DFT results

DFT (r2SCAN) predicts that a Zn atom (bonded to 4 O; 3.28 Å from the defect) at an O vacancy holding two H (charge +2; as one H on metal and a hydroxyl; the missing O was bonded to 2 In and 1 Zn; nearest metals In at 2.1 Å, Zn at 2.1 Å, In at 2.2 Å, Ga at 2.9 Å and Zn at 3.4 Å) in a-InGaZnO₄ (cooling rate 3 K/ps) (remark: not checked against measurements; a learned potential made the glass; without the cell's charged background, about 0.2 eV higher per unit of positive charge; with the core hole its sign may differ) has an initial-state Zn 1s core-level binding energy shift relative to the Zn average in the defect-free film of -0.11 eV and an initial-state ΔBE(Zn 1s) vs. the same atom without the defect of 0.02 eV.